{"formula": "CsMg4Bi3", "sg": "P4/mmm", "xc": "MACE-MPA-0 (machine-learned potential)", "bulk modulus B0 [GPa]": 21}
{"formula": "zinc bismuth telluride (ZnBiTe)", "sg": "Pmn2_1, no. 31", "xc": "DFT-r2SCAN", "volume per atom [Å³/atom]": 28.0}